First-principles data

Calculations on Arᵢ in ScAl₇N₈ (Cm) (atomically ordered alloy) with DD-RSH-CAM (remark: the carriers may be the host's own; a lower state may be missing; the guest may have taken a host atom's site; a charge may not be stable; not converged with the cell's size; this method missed its lab check) yield a transition level above valence band (+2/+1) of 2.36 eV and a transition level below conduction band (+2/+1) of 3.65 eV.
With r2SCAN+rVV10//rev-vdW-DF2, we obtain for Al(dmap)Cl2 adsorbed on Al/Cu-terminated θ-CuAl2(101) (dmap: 1-dimethylamino-2-propoxide) (remark: the same calculation in rev-vdW-DF2 missed its lab check on binding energies) a harmonic free energy of adsorption at 10 Pa (200 °C) of -0.54 eV, a harmonic free energy of adsorption at 10 Pa (300 °C) of -0.27 eV and a harmonic free energy of adsorption at 10 Pa (400 °C) of 0.01 eV.
With rev-vdW-DF2, we obtain for AlCl₃ on Ni(111) (remark: this method missed its lab check on binding energies; some starts fell apart, so it may be short-lived) a harmonic free energy of adsorption at 10 Pa (200 °C) of -0.60 eV, a harmonic free energy of adsorption at 10 Pa (300 °C) of -0.36 eV and a harmonic free energy of adsorption at 10 Pa (400 °C) of -0.12 eV.
Calculations on Pd randomly substituted for Ni in NiAl (Pm3̄m) (concentration 12% on the nickel sublattice, 6.1 per 100 sites overall, frozen ions, orientationally averaged) with PBEsol + Kubo-Greenwood (remark: may be somewhat high, as the method gives the perfect crystal a resistivity too) yield a residual resistivity of 1.7 μΩ cm and a residual resistivity per defect concentration of 0.28 μΩ cm per % of sites.
With binary-encounter-Bethe (BEB) theory on G0W0 levels//ωB97X-D3(BJ), we obtain for gaseous Cr(C6H6)(CO)2 (name: (benzene)dicarbonylchromium) (remark: not checked against measurements; a ground state's spin is unsure) a total electron-impact ionization cross section at 8 eV of 0.503 Å², a total electron-impact ionization cross section at 10 eV of 1.36 Å², a total electron-impact ionization cross section at 12 eV of 2.40 Å², a total electron-impact ionization cross section at 15 eV of 4.44 Å², a total electron-impact ionization cross section at 20 eV of 9.32 Å² and a total electron-impact ionization cross section at 30 eV of 16.8 Å².
Calculations on the second transition state in the aqueous cleavage of the Si-Si bond of SiH2F-SiH3 (a cluster model of silicon) by acid hydrolysis with H3O⁺ (3 further explicit waters, etchant at 1 mol/L, associative path; at this point: Si-Si breaks and 2 H transfers) with ωB97M-V/SMD//B3LYP-D4 yield a Si-Si Wiberg bond order (bond to the leaving group) of 0.40, an intrinsic atomic orbital charge on the central Si of 1.30 e and an intrinsic atomic orbital charge on the leaving Si of -0.08 e.
Calculations on an O atom (neighbours Zn at 2.01 Å (which has 3 O), In at 2.12 Å (5 O), In at 2.15 Å (6 O), In at 2.30 Å (6 O); 2.71 Å from the defect) at an O vacancy (charge 0; the missing O was bonded to 2 In, 1 Ga and 1 Zn; nearest metals Zn at 1.6 Å, Ga at 1.7 Å, In at 2.4 Å, In at 2.6 Å and In at 3.5 Å) in amorphous In-Ga-Zn-O (In:Ga:Zn = 2:3:1) (1 eV line broadening, absolute energy scale set by the measured peak of ZnO) with r2SCAN with half a core hole (remark: not checked against measurements; a learned potential made the glass) yield a peak cross-section of the O K-edge absorption (1st of 3 peaks) of 1.22 Mb, a peak cross-section of the O K-edge absorption (2nd of 3 peaks) of 0.93 Mb and a peak cross-section of the O K-edge absorption (3rd of 3 peaks) of 0.47 Mb.
With HISS, we obtain for Cr(Ti) in rutile TiO₂ (spin state with total moment 2 μB for defect charge 0 and 3 μB for defect charge -1) (remark: depends on the cell's size) a mass-weighted displacement ΔQ between the charge states (0/-1) of 2.20 amu^½ Å and a largest displacement of an atom between the charge states (0/-1) of 0.13 Å.
Calculations on the reactant complex of the gas-phase ligand exchange Mo(N(CH3)2)4 + Al(CH3)3 → Mo(N(CH3)2)3(CH3) + Al(N(CH3)2)(CH3)2 (singlet) with ωB97X-V (remark: spin-contaminated) yield a total Hirshfeld charge on the first reactant's atoms of 0.28 e.
With r2SCAN + transition-state theory, we obtain for interstitial H in amorphous InGaZnO4 of low density (5.53 g/cm³) (168-atom sample no. 5) (remark: a learned potential made the glass; the activation energy is too high, to judge by measurements) a log10 of the defect's diffusivity in cm²/s (at 100 °C, Fermi level at the conduction band minimum, with trapping at charge -1) of -20.4.
Calculations on the aqueous cleavage of the Ta-O bond of TaO(OH)2-OTaO(OH)2 (a cluster model of Ta2O5) by F⁻ (2 further explicit waters, etchant at 1 mol/L, a path on which the metal first binds the new group) with B3LYP-D4/C-PCM (remark: this method missed its lab check; rough, as its top isn't a saddle; the metal has fewer neighbors than in many solids, so may react far more easily than its film; the metal may hold too few waters; ωB97M-V's barriers on metals are below measured ones; forms with a further bridge, which can be much lower, were left out) yield a Gibbs energy rise at 25 °C (between the two points that set ωB97M-V's barrier) of 35.1 kJ/mol.
Calculations on the reaction CCHCHCHC* → CHCHCHC* + C* on Pt(111) with rev-vdW-DF2 (remark: the barrier may be too low, as DFT didn't follow the whole path) yield a C-C distance in the transition state (breaking bond) of 2.22 Å, a magnitude of the transition state's imaginary frequency (rigid slab) of 176 cm-1, a net Bader charge on the adsorbate in the transition state of -0.39 e and a zero-point correction to the forward barrier of -0.05 eV.
Calculations on the etch step (*Ge)(*Si)GeCl2 + H(g) → (*Ge)GeHCl2 + *Si• (H• breaking the Ge-Si back bond, from the Ge side; once the site has reacted with 1 Cl2) on Si₀.₅Ge₀.₅(100)-(2×1):Cl (one Cl per dimer atom) (at a site with one Ge that starts bonded to Cl at 2.18, Cl at 2.27, Si at 2.44 and Ge at 2.52 Å, whose 2.44 Å bond breaks, 1.22 nm² cell) with r2SCAN+rVV10 (remark: this method missed its lab check on barriers; a lower path may exist; for an etchant aimed at that atom, though a free one may go elsewhere; includes the strain of a crowded layer; one random arrangement of the alloy; semilocal DFT tends to lower or remove radicals' barriers) yield an activation barrier (from the adsorbed state) of 0.06 eV, a transition-state energy (relative to the separated reactants) of 0.00 eV, a reverse barrier of 1.45 eV and an overall barrier (largest rise from any state to a later one) of 0.06 eV.
With r²SCAN, we obtain for Zn(Sn)-Hᵢ in tetragonal rutile SnO₂ (charge -1, C1 symmetry, local vibrational mode: the 2nd highest of 2, a bend or wag of H across its bond to O) an isotope shift of the harmonic wavenumber (D in place of the defect's H) of -285.8 cm-1, a harmonic H/D wavenumber ratio (D in place of the defect's H) of 1.344 and an isotope shift of the harmonic wavenumber (¹⁸O in place of ¹⁶O at an O 0.98 Å from the defect's H) of -3.7 cm-1.
With r2SCAN+rVV10, we obtain for one H2O molecule in ZnSnO₃ in the amorphous state (at rest in the lowest-energy site of one cell, centered 1.4 Å from the nearest atom of the pristine glass, shortest contact H–O 1.35 Å) (remark: a learned potential made the glass; bonds of the glass change; for the intact gas, which may also react with the glass; the energy may include a settling of the glass) a Bader charge of the molecule of -0.03 e, a longest bond length in the molecule of 1.053 Å, a largest displacement of an atom of the glass of 1.44 Å and a strain energy of the glass of 1.02 eV.
Calculations on the recoil ejection of F from the surface of F-modified Al(100) (9.4 F nm⁻² added to the bare surface) (1.27 nm² slab at 0 K, outermost F launched along the outward normal, 1 bond to substrate Al) with r²SCAN yield a length of its F-Al bond to the surface (before the kick) of 1.64 Å, a Bader charge of the kicked F (before the kick) of -0.83 e and a mean Bader charge of the Al bonded to it (before the kick) of 2.54 e.